Computed values

We ran LDA on orthorhombic perovskite HfO3Sr(100) in Pnma (film thickness 5.8 Å) and found that its ionization energy is 4.97 eV. When the (001) surface of ZnWO4 in P2/c (10.0 Å film) is calculated with GGA-PBEsol, the ionization energy is 7.80 eV. When zincblende CSi(110) (15.4 Å thick hydrogen-passivated film) is calculated with GGA-PBE, the ionization energy is 5.08 eV. When zincblende GeSi(110) (13.8 Å thick hydrogen-passivated film) is calculated with HSE06@PBE, the ionization energy is 4.79 eV.